Crystal	Space group	Functional	Result
SnSi7	P-4m2	PET-OMat-S (machine-learned potential)	G_Hill 49.58 GPa; Hill Young's modulus E_H 122.5 GPa; single-crystal elastic constant C11 149.8 GPa; single-crystal elastic constant C12 27.98 GPa; single-crystal elastic constant C13 52.30 GPa; single-crystal elastic constant C33 128.1 GPa
monoclinic TaSi5C3Ge3	#8	SevenNet-0 (machine-learned potential)	G_Hill 35.21 GPa; Hill Young's modulus E_H 95.42 GPa; VRH Poisson's ratio 0.355; v_L (polycrystal) 5.468 km s⁻¹; transverse sound velocity v_t of the polycrystalline aggregate 2.591 km s⁻¹; Debye temperature from elastic constants 350.5 K
monoclinic Ga2NbSbO8	#8	MACE-MPA-0 (machine-learned potential)	G_Hill 55.45 GPa; Hill Young's modulus E_H 148.4 GPa; VRH Poisson's ratio 0.338; v_L (polycrystal) 6.633 km s⁻¹; transverse sound velocity v_t of the polycrystalline aggregate 3.278 km s⁻¹; Debye temperature from elastic constants 466.8 K
tetragonal PbSi2Ge3	#119	MACE-MPA-0 (machine-learned potential)	G_Hill 21.19 GPa; Hill Young's modulus E_H 55.93 GPa; single-crystal elastic constant C11 88.49 GPa; single-crystal elastic constant C12 28.97 GPa; single-crystal elastic constant C13 41.42 GPa; single-crystal elastic constant C33 66.12 GPa
trigonal Ga5AlP5Sb	#156	r2SCAN	G_Hill 50.05 GPa; Hill Young's modulus E_H 124.2 GPa; single-crystal elastic constant C11 152.6 GPa; single-crystal elastic constant C12 49.20 GPa; single-crystal elastic constant C13 32.60 GPa; single-crystal elastic constant C33 183.6 GPa
trigonal InAlN2	#156	SevenNet-0 (machine-learned potential)	G_Hill 68.87 GPa; Hill Young's modulus E_H 180.7 GPa; single-crystal elastic constant C11 258.7 GPa; single-crystal elastic constant C12 116.3 GPa; single-crystal elastic constant C13 98.03 GPa; single-crystal elastic constant C33 296.9 GPa
cubic NaAlGe	#216	MACE-MPA-0 (machine-learned potential)	G_Hill 18.47 GPa; Hill Young's modulus E_H 48.28 GPa; single-crystal elastic constant C11 80.44 GPa; single-crystal elastic constant C12 22.24 GPa; single-crystal elastic constant C44 13.51 GPa; VRH Poisson's ratio 0.307
orthorhombic Cr3Fe3Sn2	#38	SevenNet-l3i5 (machine-learned potential)	G_Hill 43.90 GPa; Hill Young's modulus E_H 121.2 GPa
monoclinic Co2PtCu	#8	MACE-MPA-0 (machine-learned potential)	G_Hill 81.68 GPa; Hill Young's modulus E_H 214.5 GPa; VRH Poisson's ratio 0.313; v_L (polycrystal) 4.922 km s⁻¹; transverse sound velocity v_t of the polycrystalline aggregate 2.566 km s⁻¹; Debye temperature from elastic constants 367.4 K
hexagonal BaCl2	#189	PET-OMat-S+D3(BJ) (machine-learned potential)	G_Hill 15.06 GPa; Hill Young's modulus E_H 39.63 GPa; single-crystal elastic constant C11 56.89 GPa; single-crystal elastic constant C12 29.75 GPa; single-crystal elastic constant C13 24.75 GPa; single-crystal elastic constant C33 51.00 GPa
tetragonal Fe5Mn4Pt	#123	PET-OMat-S (machine-learned potential)	G_Hill 59.38 GPa; Hill Young's modulus E_H 159.7 GPa; single-crystal elastic constant C11 240.8 GPa; single-crystal elastic constant C12 156.1 GPa; single-crystal elastic constant C13 159.1 GPa; single-crystal elastic constant C33 166.0 GPa
WReO6	P4/mmm	PET-MAD-S 1.6 (machine-learned potential)	G_Hill 126.0 GPa; Hill Young's modulus E_H 321.5 GPa; VRH Poisson's ratio 0.276; v_L (polycrystal) 7.516 km s⁻¹; transverse sound velocity v_t of the polycrystalline aggregate 4.178 km s⁻¹; Debye temperature from elastic constants 583.1 K